{"compound": "the reaction CHCO* → CHC* + O* on Mo(321)", "method": "RPBE//rev-vdW-DF2", "remark": "not checked against measurements", "reaction energy (each species adsorbed separately) [eV]": -1.57}
{"compound": "reaction Ru(Me-amd)(CO)2* → Ru(CO)2* + Me-amd* on Ru(10-15)", "system": "Me-amd: N,N'-dimethylacetamidinate", "method": "optB88-vdW//rev-vdW-DF2", "remark": "this method puts whole depositions too far uphill", "reaction energy (each species adsorbed separately) [eV]": -0.19}